DFT results

NiAs-type ScTe (P63/mmc), -2% uniaxial strain along [1-100] by LDA -> lowest optical phonon at the zone centre (negative if imaginary) 124.1 cm⁻¹
BaF6V (R-3m, no. 166) by PBEsol -> lowest optical phonon at the zone centre (negative if imaginary) 19.66 cm⁻¹
MgSn8 (I4/mmm, no. 139), on the lattice of MgIn8 by PBEsol -> lowest optical phonon at the zone centre (negative if imaginary) 21.02 cm⁻¹
CdIn2Ni9 (P-3m1, no. 164) by MACE-MPA-0 (machine-learned potential) -> lowest optical phonon at the zone centre (negative if imaginary) 76.09 cm⁻¹
Ba3CdN2O (P4/mmm, no. 123) by r²SCAN -> lowest optical phonon at the zone centre (negative if imaginary) 51.45 cm⁻¹
HgSb4Sn2Zn (I-4, no. 82), +3% shear strain between [110] and [001] by r²SCAN -> lowest optical phonon at the zone centre (negative if imaginary) 33.13 cm⁻¹
Al5As3GaN3 (P3m1, no. 156) by PBEsol -> lowest optical phonon at the zone centre (negative if imaginary) 43.93 cm⁻¹
SrGe4Se2S3 (Immm) by r²SCAN -> lowest optical phonon at the zone centre (negative if imaginary) -149.2 cm⁻¹
CdO8S2Sr (P-3m1, no. 164) by r²SCAN -> lowest optical phonon at the zone centre (negative if imaginary) -62.89 cm⁻¹
CsKS (R-3m) by MACE-MPA-0 (machine-learned potential) -> lowest optical phonon at the zone centre (negative if imaginary) 45.69 cm⁻¹
cesium dichlorobromide (R-3m, no. 166) by HSE06 -> lowest optical phonon at the zone centre (negative if imaginary) 47.40 cm⁻¹
CuPt4 (I4/m, no. 87), -0.8% biaxial strain in the (001) plane by MEAM (force field) -> lowest optical phonon at the zone centre (negative if imaginary) 104.8 cm⁻¹
Be2CdS2Se (Imm2, no. 44), -1.6% uniaxial strain along [100] by r²SCAN -> lowest optical phonon at the zone centre (negative if imaginary) 84.80 cm⁻¹, mean electronic relative permittivity 5.609, long-wavelength refractive index (mean over directions) 2.368
CuIn (P63/mmc, no. 194), at 5 GPa by HSE06 -> lowest optical phonon at the zone centre (negative if imaginary) 107.1 cm⁻¹
Al2NiRu (I-4m2, no. 119) by HSE06 -> lowest optical phonon at the zone centre (negative if imaginary) 108.0 cm⁻¹
Rb4AuCl3 (Pm-3m) by PET-MAD-S 1.6 (machine-learned potential) -> lowest optical phonon at the zone centre (negative if imaginary) 30.85 cm⁻¹
Al2Cu2IrPtTi2 (P-4m2, no. 115) by PBEsol -> lowest optical phonon at the zone centre (negative if imaginary) 55.80 cm⁻¹, resistivity from phonons at 300 K (in the basal plane) 84.84 μΩ cm, resistivity from phonons at 300 K (along c) 87.40 μΩ cm, electron-phonon coupling constant λ 0.654, electrons' mean free path at 300 K 1.937 nm
AgSr2 (Pnnm, no. 58), at 2 GPa by PBEsol -> lowest optical phonon at the zone centre (negative if imaginary) 33.76 cm⁻¹
GaLa3Mg2 (P-3m1, no. 164), on the lattice of La3In2Ga by HSE06 -> lowest optical phonon at the zone centre (negative if imaginary) 57.10 cm⁻¹
HfS2Te2W (P3m1, no. 156) by rVV10 -> lowest optical phonon at the zone centre (negative if imaginary) 19.08 cm⁻¹
F6LiRhSr (P312, no. 149) by PET-MAD-S 1.6 (machine-learned potential) -> lowest optical phonon at the zone centre (negative if imaginary) 106.9 cm⁻¹
CdMgO6TeZn (R3, no. 146) by PBEsol -> lowest optical phonon at the zone centre (negative if imaginary) 111.4 cm⁻¹, mean electronic relative permittivity 4.314, long-wavelength refractive index (mean over directions) 2.077, birefringence (extraordinary less ordinary index) -0.061
TiCoCu (Cmcm) by SevenNet-l3i5 (machine-learned potential) -> lowest optical phonon at the zone centre (negative if imaginary) 76.32 cm⁻¹
NbNi3 (Pm-3m, no. 221) by PET-OMat-S (machine-learned potential) -> lowest optical phonon at the zone centre (negative if imaginary) 143.4 cm⁻¹